Relaxed structures from a DFT study of Ca on Al's site at the threading edge (a-type) dislocation in AlN (P63mc)

They can include metastable forms and reference structures, such as a clean host or a free molecule. Learned potentials proposed many of the starting structures, and made any amorphous part.

The defect in the dipole's cell (Al339CaN340, net moment 1 μB), relaxed in r2SCAN:
680
Lattice="26.4386 0 -0.0002 1.6211 26.9622 -0.0001 0 0 9.9566" pbc="T T T"
Al 18.056 19.372 0.001
Al 21.051 18.923 0.069
N 9.001 9.054 1.821
N 22.236 16.184 1.845
N 23.619 18.921 1.822
N 18.894 0.194 1.896
N 22.174 0.15 1.903
N 25.465 0.234 1.898
N 2.35 0.404 1.896
N 15.557 0.387 1.899
N 5.67 0.581 1.897
N 12.243 0.579 1.898
N 8.958 0.665 1.899
N 20.554 2.816 1.895
N 23.792 2.82 1.896
N 0.62 2.913 1.896
N 17.302 2.907 1.897
N 3.934 3.082 1.897
N 13.993 3.093 1.899
N 7.292 3.294 1.9
N 10.64 3.306 1.901
N 18.998 5.518 1.894
N 22.179 5.469 1.891
N 25.368 5.503 1.892
N 2.152 5.621 1.896
N 15.79 5.648 1.899
N 5.443 5.837 1.904
N 12.501 5.875 1.907
N 8.985 6.243 1.932
N 20.663 8.182 1.885
N 23.728 8.164 1.883
N 26.785 8.247 1.883
N 17.623 8.294 1.886
N 3.349 8.432 1.879
N 14.642 8.486 1.882
N 6.231 8.721 1.857
N 11.776 8.767 1.856
N 22.207 10.865 1.876
N 25.197 10.903 1.875
N 19.23 10.962 1.88
N 1.707 11.085 1.876
N 16.299 11.168 1.882
N 4.61 11.342 1.872
N 13.395 11.393 1.873
N 7.502 11.604 1.858
N 10.496 11.621 1.858
N 20.744 13.608 1.871
N 23.698 13.551 1.865
N 26.62 13.732 1.871
N 17.848 13.86 1.884
N 3.083 13.993 1.875
N 14.926 14.057 1.879
N 6.007 14.216 1.87
N 11.996 14.244 1.872
N 9 14.301 1.869
N 25.12 16.349 1.858
N 1.557 16.649 1.875
N 19.396 16.552 1.888
N 16.459 16.729 1.885
N 4.494 16.857 1.875
N 13.508 16.897 1.879
N 7.488 16.969 1.875
N 10.507 16.981 1.877
N 21.046 19.231 1.894
N 26.386 19.291 1.869
N 18.076 19.386 1.896
N 2.893 19.491 1.877
N 15.089 19.546 1.882
N 5.919 19.616 1.88
N 12.049 19.645 1.883
N 8.983 19.669 1.881
N 24.064 21.759 1.899
N 19.949 22.019 1.927
N 27.389 22.024 1.891
N 16.849 22.141 1.898
N 4.178 22.195 1.889
N 7.369 22.3 1.888
N 10.536 22.327 1.889
N 13.69 22.274 1.891
N 22.135 24.419 1.921
N 25.492 24.499 1.902
N 18.742 24.645 1.903
N 2.4 24.699 1.895
N 15.429 24.841 1.894
N 5.694 24.866 1.893
N 8.947 24.962 1.894
N 12.178 24.956 1.894
Al 18.914 2.006 2.472
Al 22.171 1.96 2.476
Al 25.441 2.035 2.475
Al 2.309 2.196 2.476
Al 15.611 2.184 2.474
Al 5.643 2.382 2.476
Al 12.285 2.383 2.475
Al 8.967 2.477 2.476
Al 20.577 4.616 2.477
Al 23.779 4.617 2.477
Al 0.564 4.706 2.478
Al 17.367 4.706 2.478
Al 3.835 4.868 2.48
Al 14.104 4.884 2.481
Al 7.187 5.081 2.502
Al 10.744 5.1 2.498
Al 19.107 7.314 2.482
Al 22.19 7.263 2.48
Al 25.283 7.296 2.481
Al 1.917 7.41 2.483
Al 16.058 7.442 2.484
Al 4.92 7.602 2.485
Al 13.077 7.638 2.485
Al 7.757 7.909 2.488
Al 10.268 7.941 2.494
Al 20.692 9.97 2.481
Al 23.713 9.951 2.48
Al 26.724 10.037 2.48
Al 17.702 10.09 2.482
Al 3.244 10.227 2.478
Al 14.766 10.287 2.48
Al 6.144 10.498 2.474
Al 11.869 10.539 2.476
Al 9.004 10.752 2.473
Al 22.208 12.639 2.478
Al 19.231 12.746 2.482
Al 25.205 12.679 2.477
Al 1.706 12.875 2.476
Al 16.321 12.97 2.48
Al 4.612 13.13 2.475
Al 13.405 13.18 2.478
Al 7.523 13.354 2.477
Al 10.485 13.371 2.478
Al 23.721 15.305 2.474
Al 20.726 15.371 2.483
Al 26.639 15.512 2.473
Al 17.861 15.664 2.485
Al 3.089 15.785 2.475
Al 14.934 15.85 2.481
Al 6.02 15.99 2.477
Al 11.987 16.018 2.479
Al 9.001 16.07 2.478
Al 22.249 17.894 2.476
Al 25.099 18.11 2.461
Al 1.487 18.443 2.474
Al 19.487 18.372 2.497
Al 16.533 18.525 2.482
Al 4.442 18.641 2.476
Al 7.465 18.749 2.476
Al 13.544 18.684 2.477
Al 10.511 18.762 2.476
Al 22.763 20.443 2.47
Al 25.865 21.027 2.46
Al 18.369 21.166 2.459
Al 2.627 21.262 2.467
Al 15.232 21.333 2.465
Al 5.805 21.397 2.471
Al 12.1 21.432 2.474
Al 8.961 21.453 2.473
Al 23.847 23.583 2.465
Al 20.369 23.733 2.493
Al 27.224 23.806 2.469
Al 17.029 23.925 2.458
Al 4.089 23.98 2.471
Al 7.342 24.089 2.472
Al 10.56 24.118 2.473
Al 13.776 24.063 2.47
Al 22.147 26.265 2.473
Al 25.455 26.314 2.473
Al 2.346 26.49 2.473
Al 18.804 26.45 2.458
Al 15.483 26.635 2.471
Al 5.665 26.659 2.473
Al 8.949 26.761 2.473
Al 12.205 26.755 2.473
N 7.723 7.825 4.342
N 10.297 7.844 4.344
N 9.007 10.722 4.33
N 23.728 15.282 4.347
N 22.235 17.844 4.327
N 25.09 18.094 4.33
N 18.913 2.031 4.386
N 22.171 1.978 4.386
N 25.442 2.059 4.384
N 2.311 2.225 4.385
N 15.608 2.217 4.385
N 5.648 2.41 4.39
N 12.28 2.411 4.391
N 8.967 2.501 4.391
N 20.579 4.629 4.381
N 23.778 4.631 4.381
N 0.561 4.724 4.381
N 17.371 4.723 4.383
N 3.831 4.891 4.386
N 14.108 4.905 4.387
N 7.207 5.116 4.393
N 10.732 5.129 4.395
N 19.112 7.312 4.373
N 22.191 7.265 4.373
N 25.279 7.297 4.372
N 1.904 7.405 4.369
N 16.073 7.432 4.372
N 4.89 7.579 4.363
N 13.11 7.612 4.365
N 23.715 9.944 4.367
N 20.689 9.962 4.369
N 26.73 10.025 4.366
N 17.697 10.073 4.37
N 3.25 10.209 4.365
N 14.763 10.266 4.369
N 6.15 10.47 4.355
N 11.866 10.509 4.355
N 22.206 12.627 4.363
N 19.216 12.726 4.367
N 25.217 12.664 4.36
N 1.723 12.856 4.364
N 16.31 12.949 4.371
N 4.628 13.108 4.362
N 13.394 13.159 4.365
N 7.533 13.334 4.353
N 10.48 13.351 4.353
N 20.71 15.343 4.358
N 26.651 15.494 4.357
N 17.856 15.643 4.375
N 3.101 15.765 4.364
N 14.927 15.833 4.371
N 6.029 15.975 4.362
N 11.98 16.004 4.365
N 9.002 16.058 4.362
N 19.503 18.342 4.381
N 1.479 18.424 4.364
N 16.545 18.517 4.376
N 4.439 18.632 4.369
N 7.464 18.745 4.369
N 13.545 18.674 4.373
N 10.51 18.757 4.37
N 22.669 20.52 4.381
N 25.829 21.033 4.389
N 18.407 21.173 4.401
N 2.612 21.267 4.382
N 15.241 21.333 4.374
N 5.799 21.405 4.379
N 12.102 21.435 4.378
N 8.959 21.46 4.377
N 23.845 23.594 4.394
N 20.367 23.747 4.423
N 27.219 23.827 4.386
N 4.086 24.001 4.383
N 17.028 23.952 4.379
N 7.342 24.106 4.382
N 10.56 24.132 4.382
N 13.776 24.078 4.383
N 22.141 26.281 4.392
N 25.455 26.337 4.389
N 2.347 26.519 4.385
N 18.8 26.496 4.374
N 5.668 26.686 4.386
N 15.48 26.665 4.386
N 8.951 26.783 4.386
N 12.203 26.776 4.386
Al 5.433 5.846 4.941
Al 12.517 5.882 4.94
Al 8.995 6.298 4.862
Al 9.003 8.995 4.942
Al 18.886 0.227 4.964
Al 22.169 0.172 4.961
Al 25.467 0.263 4.962
Al 2.353 0.435 4.963
Al 15.552 0.425 4.962
Al 5.673 0.606 4.962
Al 12.241 0.602 4.962
Al 8.96 0.684 4.961
Al 20.553 2.836 4.963
Al 23.791 2.84 4.962
Al 0.621 2.939 4.961
Al 17.301 2.931 4.961
Al 3.935 3.109 4.96
Al 13.993 3.119 4.96
Al 7.294 3.322 4.954
Al 10.641 3.329 4.954
Al 19.003 5.527 4.962
Al 22.179 5.479 4.963
Al 25.364 5.515 4.961
Al 2.143 5.633 4.957
Al 15.8 5.657 4.957
Al 20.663 8.178 4.967
Al 23.728 8.162 4.966
Al 26.784 8.242 4.966
Al 17.626 8.284 4.967
Al 3.345 8.418 4.965
Al 14.649 8.469 4.966
Al 6.235 8.687 4.956
Al 11.772 8.729 4.957
Al 19.221 10.946 4.97
Al 22.206 10.854 4.969
Al 25.205 10.891 4.968
Al 1.719 11.067 4.966
Al 16.289 11.147 4.967
Al 4.625 11.319 4.963
Al 13.384 11.37 4.965
Al 7.516 11.575 4.961
Al 10.487 11.592 4.962
Al 23.707 13.533 4.969
Al 20.732 13.585 4.973
Al 26.636 13.714 4.965
Al 17.833 13.836 4.969
Al 3.102 13.97 4.964
Al 14.912 14.038 4.969
Al 6.023 14.195 4.965
Al 11.984 14.225 4.967
Al 9.002 14.285 4.964
Al 22.236 16.15 4.967
Al 25.125 16.333 4.962
Al 19.389 16.516 4.974
Al 1.569 16.626 4.964
Al 16.452 16.718 4.974
Al 4.504 16.84 4.967
Al 13.5 16.883 4.97
Al 7.492 16.958 4.967
Al 10.505 16.971 4.967
Al 23.584 18.904 4.951
Al 21.087 19.114 5.002
Al 26.36 19.265 4.967
Al 18.097 19.378 4.987
Al 2.881 19.478 4.969
Al 15.096 19.539 4.975
Al 5.915 19.612 4.968
Al 12.052 19.641 4.969
Al 8.983 19.667 4.968
Al 24.052 21.772 4.959
Al 27.378 22.037 4.964
Al 4.174 22.209 4.966
Al 16.84 22.161 4.968
Al 7.369 22.311 4.966
Al 10.539 22.335 4.966
Al 13.698 22.279 4.966
Al 22.141 24.453 4.971
Al 25.494 24.529 4.963
Al 2.4 24.727 4.964
Al 18.698 24.726 4.967
Al 5.696 24.889 4.964
Al 15.425 24.866 4.966
Al 8.949 24.98 4.964
Al 12.18 24.971 4.964
Al 19.84 22.123 5.16
N 6.231 8.72 6.835
N 11.776 8.768 6.834
N 9.001 9.054 6.799
N 4.611 11.342 6.85
N 7.502 11.604 6.836
N 10.496 11.622 6.836
N 23.7 13.548 6.842
N 26.621 13.732 6.85
N 6.007 14.216 6.849
N 9 14.301 6.847
N 22.24 16.172 6.822
N 25.123 16.348 6.837
N 23.629 18.919 6.806
N 26.389 19.29 6.848
N 18.889 0.197 6.883
N 22.174 0.153 6.873
N 25.464 0.234 6.876
N 2.35 0.404 6.874
N 15.551 0.401 6.873
N 5.67 0.581 6.875
N 12.24 0.582 6.876
N 8.957 0.665 6.877
N 20.554 2.818 6.874
N 23.792 2.821 6.872
N 0.62 2.913 6.874
N 17.301 2.91 6.875
N 3.934 3.082 6.875
N 13.991 3.098 6.876
N 7.292 3.294 6.878
N 10.639 3.307 6.879
N 18.998 5.519 6.872
N 22.179 5.47 6.87
N 25.368 5.503 6.87
N 2.152 5.621 6.875
N 15.789 5.649 6.877
N 5.443 5.837 6.882
N 12.5 5.877 6.885
N 8.984 6.243 6.91
N 20.663 8.182 6.863
N 23.728 8.164 6.862
N 26.786 8.247 6.861
N 17.623 8.294 6.864
N 3.35 8.432 6.858
N 14.642 8.487 6.86
N 22.207 10.864 6.855
N 25.198 10.902 6.853
N 19.229 10.962 6.858
N 1.708 11.085 6.855
N 16.299 11.168 6.86
N 13.395 11.394 6.851
N 20.744 13.606 6.85
N 17.847 13.859 6.861
N 3.083 13.993 6.853
N 14.926 14.058 6.857
N 11.996 14.245 6.85
N 1.558 16.649 6.853
N 19.397 16.55 6.868
N 16.458 16.733 6.86
N 4.495 16.857 6.854
N 13.508 16.898 6.857
N 7.488 16.969 6.854
N 10.507 16.982 6.855
N 21.063 19.217 6.873
N 18.079 19.385 6.852
N 2.895 19.491 6.855
N 15.091 19.549 6.865
N 5.919 19.616 6.858
N 12.05 19.645 6.86
N 8.983 19.669 6.859
N 24.062 21.759 6.877
N 27.388 22.024 6.869
N 4.178 22.195 6.867
N 16.83 22.155 6.853
N 7.368 22.3 6.866
N 10.535 22.327 6.866
N 13.689 22.274 6.865
N 22.149 24.432 6.874
N 25.492 24.499 6.881
N 2.399 24.699 6.873
N 18.699 24.695 6.86
N 15.422 24.847 6.873
N 5.694 24.866 6.872
N 8.946 24.963 6.872
N 12.177 24.956 6.872
N 19.973 22.023 6.959
Al 22.247 17.887 7.428
Al 25.103 18.11 7.445
Al 22.727 20.441 7.41
Al 25.858 21.027 7.434
Al 2.626 21.262 7.444
Al 5.805 21.397 7.449
Al 23.842 23.584 7.445
Al 20.344 23.799 7.449
Al 27.223 23.806 7.447
Al 4.088 23.98 7.449
Al 25.453 26.315 7.448
Al 18.913 2.01 7.455
Al 22.173 1.961 7.453
Al 25.441 2.036 7.453
Al 2.309 2.196 7.454
Al 15.607 2.191 7.456
Al 5.643 2.382 7.454
Al 12.283 2.385 7.454
Al 8.967 2.478 7.454
Al 20.577 4.617 7.456
Al 23.779 4.618 7.455
Al 0.564 4.706 7.456
Al 17.367 4.708 7.457
Al 3.835 4.868 7.459
Al 14.102 4.886 7.459
Al 7.187 5.081 7.48
Al 10.743 5.101 7.476
Al 19.107 7.315 7.46
Al 22.19 7.264 7.458
Al 25.284 7.296 7.459
Al 1.917 7.41 7.461
Al 16.057 7.442 7.462
Al 4.92 7.602 7.463
Al 13.076 7.639 7.464
Al 7.757 7.909 7.467
Al 10.268 7.942 7.472
Al 20.692 9.97 7.459
Al 23.714 9.95 7.458
Al 26.725 10.036 7.458
Al 17.702 10.09 7.46
Al 3.244 10.227 7.456
Al 14.766 10.288 7.457
Al 6.145 10.498 7.452
Al 11.869 10.539 7.454
Al 9.004 10.752 7.451
Al 22.209 12.639 7.456
Al 19.23 12.746 7.459
Al 25.207 12.677 7.455
Al 1.707 12.875 7.454
Al 16.321 12.97 7.457
Al 4.612 13.13 7.453
Al 13.405 13.18 7.456
Al 7.523 13.354 7.456
Al 10.485 13.371 7.456
Al 23.724 15.301 7.451
Al 20.726 15.37 7.459
Al 26.641 15.511 7.452
Al 17.861 15.664 7.457
Al 3.09 15.785 7.454
Al 14.934 15.851 7.458
Al 6.02 15.99 7.456
Al 11.987 16.019 7.457
Al 9.001 16.07 7.456
Al 1.488 18.443 7.452
Al 19.5 18.377 7.453
Al 16.539 18.527 7.464
Al 4.443 18.641 7.454
Al 7.465 18.749 7.454
Al 13.544 18.684 7.457
Al 10.512 18.763 7.455
Al 18.337 21.166 7.472
Al 15.228 21.338 7.46
Al 12.099 21.432 7.452
Al 8.96 21.453 7.451
Al 17.022 23.933 7.453
Al 7.341 24.089 7.45
Al 10.559 24.118 7.451
Al 13.773 24.063 7.451
Al 22.152 26.269 7.454
Al 2.346 26.49 7.451
Al 18.789 26.467 7.465
Al 15.481 26.641 7.452
Al 5.665 26.659 7.451
Al 8.949 26.761 7.451
Al 12.204 26.756 7.451
N 25.28 7.299 9.35
N 1.905 7.405 9.348
N 4.89 7.579 9.341
N 13.109 7.611 9.343
N 7.723 7.825 9.321
N 10.296 7.844 9.322
N 23.716 9.944 9.345
N 20.689 9.96 9.347
N 26.731 10.024 9.344
N 17.696 10.071 9.348
N 3.25 10.209 9.344
N 14.761 10.264 9.347
N 6.15 10.47 9.333
N 11.865 10.508 9.334
N 9.006 10.722 9.308
N 22.207 12.625 9.341
N 19.214 12.722 9.345
N 25.22 12.66 9.338
N 1.723 12.856 9.342
N 16.305 12.943 9.349
N 4.628 13.108 9.341
N 13.39 13.155 9.343
N 7.533 13.334 9.331
N 10.478 13.35 9.332
N 20.708 15.337 9.338
N 23.735 15.272 9.325
N 26.651 15.496 9.335
N 17.841 15.625 9.349
N 3.101 15.765 9.343
N 14.917 15.822 9.349
N 6.028 15.975 9.341
N 11.977 16.002 9.343
N 9 16.058 9.34
N 22.261 17.817 9.291
N 25.088 18.099 9.314
N 1.48 18.424 9.342
N 4.439 18.632 9.347
N 7.463 18.744 9.348
N 10.507 18.757 9.349
N 22.686 20.539 9.337
N 18.244 21.078 9.324
N 20.421 23.975 9.317
N 18.911 2.035 9.365
N 22.182 1.995 9.364
N 25.445 2.062 9.363
N 2.312 2.226 9.363
N 15.604 2.218 9.366
N 5.648 2.41 9.368
N 12.279 2.41 9.37
N 8.967 2.501 9.369
N 20.579 4.631 9.36
N 23.782 4.637 9.358
N 0.562 4.725 9.36
N 17.37 4.723 9.362
N 3.832 4.891 9.364
N 14.107 4.905 9.366
N 7.207 5.116 9.371
N 10.731 5.129 9.374
N 19.112 7.312 9.352
N 22.191 7.266 9.351
N 16.073 7.431 9.35
N 19.47 18.306 9.354
N 16.518 18.482 9.357
N 13.536 18.672 9.351
N 25.837 21.037 9.366
N 2.614 21.268 9.36
N 15.212 21.34 9.364
N 5.799 21.405 9.357
N 12.094 21.437 9.357
N 8.957 21.46 9.356
N 23.842 23.606 9.377
N 27.22 23.83 9.365
N 17.038 23.945 9.368
N 4.087 24.002 9.362
N 7.341 24.107 9.36
N 10.559 24.133 9.36
N 13.774 24.081 9.362
N 22.18 26.339 9.372
N 25.462 26.344 9.366
N 2.349 26.52 9.363
N 18.782 26.501 9.374
N 5.668 26.687 9.364
N 15.478 26.664 9.365
N 8.951 26.784 9.364
N 12.202 26.777 9.364
Ca 20.459 21.739 9.599
Al 8.995 6.298 9.84
Al 18.885 0.222 9.93
Al 22.186 0.195 9.943
Al 25.47 0.266 9.94
Al 2.354 0.435 9.941
Al 15.552 0.419 9.942
Al 5.673 0.606 9.94
Al 12.242 0.6 9.939
Al 8.96 0.684 9.939
Al 20.554 2.836 9.94
Al 23.797 2.848 9.941
Al 0.622 2.94 9.94
Al 17.299 2.929 9.938
Al 3.935 3.11 9.938
Al 13.993 3.118 9.938
Al 7.294 3.322 9.932
Al 10.641 3.329 9.932
Al 19.002 5.527 9.94
Al 22.18 5.48 9.941
Al 25.366 5.517 9.94
Al 2.144 5.634 9.936
Al 15.8 5.656 9.935
Al 5.434 5.846 9.919
Al 12.517 5.881 9.918
Al 20.663 8.177 9.945
Al 23.728 8.162 9.944
Al 26.785 8.242 9.944
Al 17.625 8.283 9.945
Al 3.345 8.419 9.943
Al 14.648 8.467 9.945
Al 6.235 8.688 9.934
Al 11.772 8.728 9.936
Al 9.003 8.995 9.92
Al 19.22 10.943 9.949
Al 22.206 10.852 9.948
Al 25.206 10.89 9.946
Al 1.719 11.068 9.944
Al 16.287 11.143 9.946
Al 4.625 11.319 9.941
Al 13.382 11.367 9.944
Al 7.516 11.575 9.94
Al 10.487 11.592 9.94
Al 23.709 13.526 9.947
Al 26.636 13.715 9.943
Al 17.827 13.825 9.947
Al 3.102 13.97 9.942
Al 14.908 14.031 9.947
Al 6.023 14.195 9.943
Al 11.982 14.224 9.945
Al 9.001 14.285 9.942
Al 22.243 16.129 9.946
Al 25.124 16.336 9.94
Al 19.367 16.485 9.95
Al 1.569 16.627 9.942
Al 4.504 16.84 9.945
Al 13.497 16.882 9.947
Al 7.492 16.958 9.945
Al 10.503 16.971 9.946
Al 23.579 18.927 9.913
Al 26.362 19.267 9.944
Al 2.881 19.479 9.948
Al 15.09 19.54 9.945
Al 5.915 19.612 9.947
Al 12.048 19.642 9.947
Al 8.981 19.667 9.946
Al 24.075 21.779 9.928
Al 27.383 22.039 9.941
Al 16.868 22.132 9.94
Al 4.175 22.209 9.944
Al 7.368 22.311 9.944
Al 10.535 22.336 9.944
Al 13.69 22.282 9.946
Al 22.124 24.521 9.938
Al 25.494 24.535 9.939
Al 2.401 24.728 9.942
Al 18.767 24.675 9.934
Al 5.696 24.889 9.942
Al 15.438 24.857 9.939
Al 8.949 24.98 9.942
Al 12.181 24.972 9.942
Al 20.731 13.578 9.951
Al 16.439 16.702 9.953
